First-principles data

Calculations on a substitutional Br impurity at the O site in rutile (TiO₂) with r²SCAN yield a distance from the Br atom to its nearest neighbour, Ti (charge +1) of 2.36 Å, a displacement of the Br atom from the lattice site (charge +1) of 0.32 Å, a distance from the Br atom to its nearest neighbour, Ti (charge 0) of 2.37 Å and a displacement of the Br atom from the lattice site (charge 0) of 0.33 Å.